Computed values

r²SCAN gives Ni3RhPd (space group P-1, No. 2) a μ0M of 0.72 T and a spin polarisation at the Fermi level of -75 %. r²SCAN gives ScMnRu2 (space group P4/mmm) a μ0M of 0.58 T and a spin polarisation at the Fermi level of 28 %.